Simulation summary

At the r2SCAN meta-GGA level, ZrHf5N6 in P2/m (+1% biaxial strain parallel to (001)) shows a longest distance from Zr to its first shell of neighbours of 2.321 Å and a strain normal to the (001) plane of -0.803 %.
According to DFT (PBEsol), ZrNiSi2 in Pmn21 (-1.5% biaxial strain in the (100) plane) has a longest distance from Zr to its first shell of neighbours of 3.379 Å and a strain normal to the (100) plane of 1.287 %.